[r2SCAN on r2SCAN+rVV10 geometries] bare In0.5Ga0.5As(110), Si atom (in ClH2Si; bonded to 2 H and Cl, and to As of the surface) of reacted SiH2Cl2 (split into ClH2Si (on As) and Cl (on Ga)), coverage 0.69 per nm² (remark: the alloy is an ordered stand-in; other products may be lower): Q_Bader of Si (ground state) = 2.34 e, Bader charge on Si in the core-hole state, including the charge of the hole = 1.24 e, number of electrons gained by the adsorbate on core-hole formation from Bader analysis, which overestimates the charge transfer = 0.94
[DD-PBE0] substitutional chlorine impurity (Cl_O) in an amorphous oxide of In and Zn in the atomic ratio 1:2, at an O site originally bonded to Zn at 1.95 Å, Zn at 2.03 Å, In at 2.12 Å, In at 2.51 Å (remark: a learned potential made the glass; not checked against measurements; one site in one model): Fermi level, counted upwards from the conduction band minimum, at which the ion takes two electrons and parts into a neutral O vacancy and a distant ion (charge +1) = 0.53 eV
[HSE] AlN, gallium dopant on an aluminum site paired with a nitrogen self-interstitial (Ga_Al–N_i), charge +1, spin 1, about Cs symmetry, nucleus: Ga with 4 N at 1.89 to 1.96 Å, part of the defect, 1.96 Å from the atom with the most spin (remark: the isotropic part lacks core polarization): ⁶⁹Ga principal hyperfine coupling constant (smallest in magnitude) = 32.5 MHz, ⁶⁹Ga A-tensor eigenvalue of intermediate magnitude = 33.0 MHz, gallium-69 hyperfine parameter along the principal axis of strongest coupling = 65.8 MHz
[RPBE] O diffusion along the Σ5 (001) twist grain boundary in bcc Mo (remark: the same calculation in r2SCAN missed its lab check): activation energy for migration of interstitial O along [310] = 0.88 eV, activation energy for migration of interstitial O along [-130] = 0.88 eV
[r²SCAN] heavily doped CdTe (F-43m) with 3.12% substitution of Te by N ([N] = 4.5×10²⁰ cm⁻³), periodic array of neutral dopants, at the undoped r2SCAN+rVV10 lattice, no spin-orbit coupling (remark: the same calculation in HSE06 missed its lab check): theoretical band-gap change ΔE_g for jellium hole doping of the pure host to the same carrier concentration = 0.014 eV, increase in the optical gap ΔE_g,opt (undoped host, equal hole density in jellium) = 0.261 eV, optical effective mass of the undoped host with the same number of holes in a jellium background = 0.617 m_e, unscreened ħω_p (undoped host, same hole concentration in jellium) = 1.00 eV
[r²SCAN] amorphous gallium-zinc oxide (1:1 Ga:Zn), Zn atom (neighbours O at 1.95, 1.98, 1.98 and 2.13 Å; nearest metal Zn at 2.66 Å; 4.02 Å from the defect) at an O vacancy holding one H (charge 0; as H on metal; the missing O was bonded to 1 Ga and 3 Zn; nearest metals Zn at 1.9 Å, Zn at 2.1 Å, Ga at 2.1 Å, Zn at 3.0 Å and Ga at 3.3 Å) (remark: a learned potential made the glass; the structure isn't a minimum in HSE06; it may ionize in a larger cell; this form is never the stable one in HSE06): site-projected s spin magnetisation (PAW sphere) = 0.018 electrons, p component of the local spin magnetization in the PAW sphere = 0.009 electrons, d spin density integrated over the atom's PAW sphere = 0.007 electrons
[DD-PBE0 on HSE06 geometries] monoclinic HfO2, lutetium dopant on a hafnium site paired with a tungsten dopant on a hafnium site (Lu_Hf–W_Hf), charge -1, spin 1, about C1 symmetry, nucleus: Lu with 7 O at 2.15 to 2.35 Å, part of the defect, 3.3 Å from the atom with the most spin (remark: the isotropic part lacks core polarization): Fermi contact hyperfine coupling of ¹⁷⁵Lu = 11.7 MHz, anisotropic ¹⁷⁵Lu hyperfine constant b (A∥ = a + 2b) = 0.61 MHz
[PBE0-D3(BJ)/SMD//B3LYP-D4] aqueous reaction H2O + H16GeOSi9 (SMILES O[Si]12[SiH2][SiH]3[SiH2][SiH]([SiH2][SiH]([SiH2]3)[GeH2]1)[SiH2]2) → H18GeO2Si9 (SMILES O[Si]1(O)[SiH2][SiH]2[SiH2][SiH]([GeH3])[SiH2][SiH]([SiH2]2)[SiH2]1), undissociated molecules at 1 mol/L in pure water, no explicit solvent (remark: checked against only a few measurements): free energy of reaction ΔG_r (T = 25 °C) = -22.6 kJ mol⁻¹
[HISS] interstitial Cl in amorphous In-Ga-Zn oxide (In:Ga:Zn = 1:1:4), mean over sites (remark: a learned potential made the glass; not checked against measurements; a lower hop is often missed; one hop doesn't show how mobile it is): smallest single-hop migration energy barrier for Cl at charge -1 = 1.64 eV
[ωB97M-V//ωB97X-D3(BJ)] gas-phase ion-pair formation e⁻ + Ti(NMe2)2(OH)2 → Ti(NMe2)(OH)2⁻ + NMe2⁺ (rearranged) + e⁻ (remark: not checked against measurements; a ground state's spin is unsure): thermochemical reaction threshold ΔE(0 K) = 8.62 eV
[GGA-PBEsol] a-SiO2 surface at a coverage of 4.1 OH/nm², band of the Si-O stretch of O bonded to Hf and Si (mixed with the symmetric Hf-O stretch of O bonded to Hf and Si; motion of the slab's own bonds; the higher in wavenumber of 2 such; one mode per cell) at the reacting site before the step (O)2HfCl2* + H2O → (O)2HfCl(OH)* + HCl (earlier: HfCl4 binds at O-H and loses Cl as HCl, then the grafted group loses Cl as HCl to another O-H), 1.5 nm² cell (remark: such values missed their lab check in r2SCAN+rVV10; one small patch, and a learned potential made the glass): harmonic normal-mode frequency = 1089 cm^-1
[ωB97M-V//r2SCAN+rVV10] α-AlF3(01-12), six-coordinated site, reaction Al* + 3 F* + 3 H(Me2amd)(g) → Al vacancy + Al(Me2amd)3(g) + 3 HF(g) (Me2amd = N,N'-dimethylacetamidinate) at a top Al atom (originally bonded to 6 F), 1.92 nm² cell (remark: r2SCAN+rVV10 missed its lab check on which materials etch): overall ΔE per removed atom = 6.47 eV